| formula | symmetry | case | measured | theory | result |
|---|---|---|---|---|---|
| RbLaHfZrO6 | Amm2 | 2 + 2 superlattice | - | PBE | density 6.771 g/cm³; mean distance to the nearest neighbour 2.200 Å; lattice constant a 16.70 Å; lattice constant b 5.864 Å; lattice constant c 5.911 Å; mean distance from Zr to its 6 nearest neighbours 2.105 Å |
| GaAlIn2Sc2N6 | Cm | 1 + 1 superlattice | - | PBE | density 5.024 g/cm³; mean distance to the nearest neighbour 2.005 Å; lattice constant a 5.937 Å; lattice constant b 10.34 Å; lattice constant c 5.388 Å; β of the conventional cell 90.21 ° |
| BiMgLi | P4/nmm | - | - | PBEsol | density 5.848 g/cm³; mean distance to the nearest neighbour 2.886 Å; lattice constant a 4.322 Å; lattice constant c 7.304 Å; mean distance from Bi to its 9 nearest neighbours 2.984 Å |
| ScLi | P4/mmm | 3 + 3 superlattice | - | r²SCAN | density 1.911 g/cm³; mean distance to the nearest neighbour 3.070 Å; lattice constant a 3.323 Å; lattice constant c 12.26 Å; mean distance from Li to its 12 nearest neighbours 3.123 Å; mean distance from Sc to its 12 nearest neighbours 3.248 Å |
| Si6GeCSn4 | Pm | 1 + 1 superlattice | - | PBEsol | density 4.586 g/cm³; mean distance to the nearest neighbour 2.304 Å; lattice constant a 5.643 Å; lattice constant b 3.811 Å; lattice constant c 12.26 Å; β of the conventional cell 90.09 ° |
| ZnBiHf | Pmmn | 2 + 2 superlattice | - | r²SCAN | density 10.19 g/cm³; mean distance to the nearest neighbour 2.943 Å; lattice constant a 3.241 Å; lattice constant b 10.03 Å; lattice constant c 9.081 Å; mean distance from Bi to its 4 nearest neighbours 3.111 Å |
| monoclinic wolframite NbScO4 | - | - | - | LDA | density 5.042 g/cm³; lattice constant a 4.762 Å; lattice constant b 5.580 Å; lattice constant c 5.005 Å; β of the conventional cell 91.14 °; mean distance from Nb to its 6 nearest neighbours 1.980 Å |
| Fe2Ni2Co | P4/n | 2 + 2 superlattice | - | PBEsol | density 8.841 g/cm³; mean distance to the nearest neighbour 2.393 Å; lattice constant a 6.400 Å; lattice constant c 5.282 Å; mean distance from Fe to its 8 nearest neighbours 2.423 Å; mean distance from Ni to its 8 nearest neighbours 2.417 Å |
| α-Zr | P63/mmc | - | density = 6.51 g/cm³, a = 3.231, c = 5.148 Å (α, hcp, 298 K) | PBE | density 6.473 g/cm³; mean distance to the nearest neighbour 3.193 Å; lattice constant a 3.228 Å; lattice constant c 5.186 Å; mean distance from Zr to its 12 nearest neighbours 3.211 Å |
| hcp Pd | P63/mmc | - | Pd (Fm-3m): density = 12 g/cm³ (near STP) | PBE | density 11.49 g/cm³; mean distance to the nearest neighbour 2.766 Å; lattice constant a 2.766 Å; lattice constant c 4.641 Å; mean distance from Pd to its 12 nearest neighbours 2.792 Å |
| WNbS3Te | P3m1 | 1 + 1 superlattice | - | rev-vdW-DF2 | density 6.843 g/cm³; mean distance to the nearest neighbour 2.503 Å; lattice constant a 3.305 Å; lattice constant c 12.84 Å; mean distance from W to its 6 nearest neighbours 2.447 Å; mean distance from Nb to its 6 nearest neighbours 2.622 Å |
| Al2Ti4CN | P-6m2 | 2 + 2 superlattice | Ti2AlC0.5N0.5 (alloy, 211 MAX phase, P63/mmc): density = 4.2 g/cm³ | PBE | density 4.138 g/cm³; mean distance to the nearest neighbour 2.286 Å; lattice constant a 3.034 Å; lattice constant c 27.32 Å; mean distance from N to its 6 nearest neighbours 2.094 Å; mean distance from C to its 6 nearest neighbours 2.099 Å |